With r2SCAN+D3(BJ), we obtain for a neutral vanadium-on-platinum antisite (site 5 of 5) in Pt14TaV in P4/mmm (pure-element reservoirs, 32-atom supercell) (remark: doubtful: it includes the strain energy of another functional's geometry) an E_form of -1.6 eV.